compound; space group; theory; result
ScMgB; P-3m1; DFT (r2SCAN); resistivity times mean free path along worst axis 24.5 ×10⁻¹⁶ Ω m²
InCrF3; C2/m; r²SCAN+U+rVV10; "hole mass (along b) 0.52 m_e; hole mass (at 24° from the normal to the bc plane) 3.4 m_e; hole mass (at 14° from [10−1]) 28 m_e"